Simulation summary

Calculations on an ordinary bond between two As atoms in the near-interface region of Al2O3 on (001)-oriented, As-terminated In0.5Ga0.5As (1.2 Å into the In0.5Ga0.5As from interface 1, the upper As-terminated (001) face of In0.5Ga0.5As against Al2O3, total charge 0, reaction: among the atoms of As-As + HCl, a step that breaks As-As and As-H and forms As-As and As-H) with RPBE (remark: one path at one site in one model; a more direct path may be much lower; not checked against measurements) yield a forward barrier of 1.50 eV and a reverse barrier of 2.23 eV.

Calculations on Ge_2O≡Ge dangling bond near the Ge(001)/Al2O3 interface (0.3 Å into the Ge from interface 2, the lower (001) face of Ge against Al2O3, total charge 0, reaction: Ge-H + H2O → Ge-OH + H2) with hybrid DFT (HSE06) (remark: one path at one site in one model; not checked against measurements) yield a forward barrier of 1.76 eV, a reverse barrier of 0.81 eV and a reaction energy (final less initial state) of 0.95 eV.

Calculations on a Ga dangling bond back-bonded to three N atoms near the interface of SiO2 on the polar faces of GaN (0.7 Å into the GaN from interface 1, the Ga face, (0001), of GaN against SiO2, total charge 0, reaction: among the atoms of Ga-F + H2O, a step that breaks Ga-O, Ga-F and O-H and forms Ga-O, Ga-O and F-H) with DFT (r2SCAN) (remark: one path at one site in one model; a more direct path may be much lower; an end point may not be fully relaxed; may include a change elsewhere in the stack; not checked against measurements) yield a forward barrier of 1.42 eV.

Calculations on an O vacancy near the interface of SiO2 on Si(001) (0.0 Å into the Si from interface 1, total charge 0, reaction: Si-Si + NH3 → Si-NH2 + H-Si) with r2SCAN+rVV10 (remark: one path at one site in one model; the bonds that change differ from those named; may include a change elsewhere in the stack; more than one step, with one saddle converged; not checked against measurements) yield a forward barrier of 1.98 eV and a reverse barrier of 1.38 eV.

Calculations on Si_2O≡Si dangling bond near the Si(001)/HfSiO4 interface (0.7 Å into the Si from interface 1, the upper (001) face of Si against HfSiO4, total charge 0, reaction: Si-H + HF → Si-F + H2) with hybrid DFT (HSE06) (remark: one path at one site in one model; not checked against measurements) yield a forward barrier of 0.62 eV, a reverse barrier of 1.60 eV and a reaction energy (final less initial state) of -0.99 eV.

With hybrid DFT (HSE06), we obtain for a dangling bond of O3≡Ge• type near the Ge(001)/GeO2 interface (3.7 Å into the amorphous GeO2 from interface 2, total charge 0, reaction: Ge• + H2O → Ge-OH + H) (remark: one path at one site in one model; the released atom ends up bonded, not free; the reactants have a lower arrangement; not checked against measurements) a forward barrier of 1.69 eV and a reaction energy (final less initial state) of 0.08 eV.

Calculations on a regular N atom near the interface of nitrided SiO2 on the polar faces of 4H-SiC (1.0 Å into the 4H-SiC from interface 2, the C face, (000-1), of 4H-SiC against nitrided SiO2, total charge +1, reaction: H in a bond of the channel → H on the interface's N) with DFT (r2SCAN) (remark: one path at one site in one model; the reactants have a lower arrangement; not checked against measurements) yield a forward barrier of 0.47 eV and a reaction energy (final less initial state) of -0.30 eV.

Calculations on an interfacial Si dangling bond with two Si and one Ge neighbours at SiO2 on Si0.5Ge0.5(001) coherently strained to Si (0.8 Å into the Si0.5Ge0.5 from interface 2, total charge 0, reaction: Si-H + H′2 → Si-H′ + HH′) with r2SCAN+rVV10 (remark: one path at one site in one model; the same calculation in HSE06 missed its lab check) yield a forward barrier of 2.33 eV, a reverse barrier of 1.96 eV and a reaction energy (final less initial state) of 0.38 eV.

With r2SCAN+rVV10, we obtain for a near-interface As dangling bond back-bonded to three Ga atoms in HfO2/GaAs(110) (1.2 Å into the GaAs from interface 2, the lower (110) face of GaAs against HfO2, total charge 0, reaction: As• + H2O → As-OH + H) (remark: one path at one site in one model; the released atom ends up bonded, not free; an end point may not be fully relaxed; more than one step, with one saddle converged; the path dips below its start; not checked against measurements) a forward barrier of 2.02 eV.

With RPBE, we obtain for Si dangling bond back-bonded to one Ge, one O and one Si near the interface of HfO2/SiO2 on Si0.5Ge0.5(001) pseudomorphically strained to Si (0.7 Å into the Si0.5Ge0.5 from interface 1, the upper (001) face of Si0.5Ge0.5 against SiO2, total charge 0, reaction: Si• + NH3 → Si-NH2 + H) (remark: one path at one site in one model; the released atom ends up bonded, not free; not checked against measurements) a forward barrier of 2.92 eV, a reverse barrier of 1.50 eV and a reaction energy (final less initial state) of 1.42 eV.

Calculations on a Ga dangling bond (backed by three N) near the interface of Si3N4 on the polar faces of Al0.25Ga0.75N (0.6 Å into the Al0.25Ga0.75N from interface 1, the metal face, (0001), of Al0.25Ga0.75N against Si3N4, total charge 0, reaction: Ga-H → bare Ga + H on a nearby anion) with HISS (remark: one path at one site in one model; a route with other bond changes is lower; not checked against measurements) yield a forward barrier of 2.80 eV.

Calculations on an O vacancy near the interface of amorphous La2O3 on amorphous SiO2 (1.2 Å into the amorphous SiO2 from interface 1, total charge 0, reaction: Si-Si + H2 → Si-H + H-Si) with RPBE (remark: one path at one site in one model; may include a change elsewhere in the stack; not checked against measurements) yield a forward barrier of 2.22 eV, a reverse barrier of 2.20 eV and a reaction energy (final less initial state) of 0.03 eV.

With r2SCAN+rVV10, we obtain for a Si dangling bond (backed by two O and one Si) near the interface of SiO2 on Si0.75Ge0.25(110) strained to Si (1.4 Å into the amorphous SiO2 from interface 1, total charge 0, reaction: Si-H + NH3 → Si-NH2 + H2) (remark: one path at one site in one model; an end point may not be fully relaxed; more than one step, with one saddle converged; not checked against measurements) a forward barrier of 0.86 eV and a reverse barrier of 0.89 eV.

Calculations on regular Hf–O bond, near-interface, HfO2 on InAs(001) with In termination (3.2 Å into the amorphous HfO2 from interface 1, the upper cation-terminated (001) face of InAs against HfO2, total charge 0, reaction: among the atoms of Hf-O + H2, a step that breaks In-O, In-O, O-Hf, O-Hf, Hf-O and H-H and forms In-O, In-H, O-Hf, O-H, O-Hf, Hf-O and Hf-O) with hybrid DFT (HSE06) (remark: one path at one site in one model; a more direct path may be much lower; not checked against measurements) yield a forward barrier of 0.85 eV and a reverse barrier of 0.54 eV.

Calculations on an O vacancy near the o-HfO2(100)/a-SiO2 interface (1.9 Å into the amorphous SiO2 from interface 1, total charge 0, reaction: Si-Si + H2O → Si-OH + H-Si) with DFT (r2SCAN) (remark: one path at one site in one model; the bonds that change differ from those named; not checked against measurements) yield a forward barrier of 2.18 eV, a reverse barrier of 1.71 eV and a reaction energy (final less initial state) of 0.47 eV.

Calculations on a •O=Hf2 center near the interface of a-HfO2 with single-layer WSe2 (1.5 Å into the amorphous HfO2 from interface 1, total charge 0, reaction: O-H + H′2 → O-H′ + HH′) with r2SCAN+rVV10 (remark: one path at one site in one model; HSE06 and r2SCAN have different tops; not checked against measurements) yield a forward barrier of 3.71 eV and a reverse barrier of 3.64 eV.

Calculations on a dangling bond on a Ge atom back-bonded to two Ge and one Si, near the interface between SiO2 and unstrained Si0.25Ge0.75(001) (0.5 Å into the Si0.25Ge0.75 from interface 2, total charge 0, reaction: Ge• + HCl → Ge-Cl + H) with hybrid DFT (HSE06) (remark: one path at one site in one model; a route with other bond changes is lower; not checked against measurements) yield a forward barrier of 1.31 eV and a reverse barrier of 0.11 eV.

With HISS, we obtain for a near-interfacial In DB backed by one O and two P in the Al2O3/InP(001) heterostructure (In-terminated substrate) (0.5 Å into the InP from interface 1, the upper cation-terminated (001) face of InP against Al2O3, total charge 0, reaction: In• + HCl → In-Cl + H) (remark: one path at one site in one model; the released atom ends up bonded, not free; a higher saddle may be missing; not checked against measurements) a forward barrier of 0.78 eV.

Calculations on oxygen vacancy near the Al2SiO5/GaN(0001) interface (0.8 Å into the amorphous Al2SiO5 from interface 1, the Ga face, (0001), of GaN against Al2SiO5, total charge 0, reaction: the O vacancy + H2 → 2 H on its cations) with hybrid DFT (HSE06) (remark: one path at one site in one model; the reactants have a lower arrangement; not checked against measurements) yield a forward barrier of 0.39 eV and a reaction energy (final less initial state) of -0.83 eV.

Calculations on an N dangling bond bonded to two Ga and one Al, close to the interface of SiO2 on polar Al0.25Ga0.75N faces (0.8 Å into the Al0.25Ga0.75N from interface 2, the N face, (000-1), of Al0.25Ga0.75N against SiO2, total charge 0, reaction: N• + H2 → N-H + H) with RPBE (remark: one path at one site in one model; the start is hardly a minimum; the top is that of the reactants' approach, before the bond breaks; the reactants have a lower arrangement; not checked against measurements) yield a forward barrier of 0.00 eV.

Calculations on O vacancy in the vicinity of the a-SiO2/a-Hf0.5Zr0.5O2 interface (1.9 Å into the amorphous SiO2 from interface 1, total charge 0, reaction: Si-Si + H2 → Si-H + H-Si) with hybrid DFT (HSE06) (remark: one path at one site in one model; may include a change elsewhere in the stack; not checked against measurements) yield a forward barrier of 2.76 eV, a reverse barrier of 2.19 eV and a reaction energy (final less initial state) of 0.57 eV.

With DFT (r2SCAN), we obtain for a Ge dangling bond (backed by three Ge) near the interface of HfO2 on Ge(001) (0.7 Å into the Ge from interface 2, the lower (001) face of Ge against HfO2, total charge 0, reaction: Ge-H + HF → Ge-F + H2) (remark: one path at one site in one model; an end point may not be fully relaxed; more than one step, with one saddle converged; the path dips below its start; HSE06 and r2SCAN have different tops; not checked against measurements) a forward barrier of 1.36 eV.

With DFT (r2SCAN), we obtain for an O vacancy near the interface of amorphous SiO2 on rutile SnO2(101) (1.9 Å into the rutile SnO2 from interface 1, total charge +1, reaction: H in the O vacancy → the vacancy + H on a nearby anion) (remark: one path at one site in one model; a route with other bond changes is lower; not checked against measurements) a forward barrier of 1.95 eV and a reverse barrier of 2.19 eV.

Calculations on near-interfacial V_O in Si0.75Ge0.25(001)/SiO2/HfO2 (Si0.75Ge0.25 pseudomorphic to Si) (0.7 Å into the amorphous SiO2 from interface 1, the upper (001) face of Si0.75Ge0.25 against SiO2, total charge 0, reaction: Si-Si + H2O → Si-OH + H-Si) with hybrid DFT (HSE06) (remark: one path at one site in one model; not checked against measurements) yield a forward barrier of 0.67 eV, a reverse barrier of 2.14 eV and a reaction energy (final less initial state) of -1.47 eV.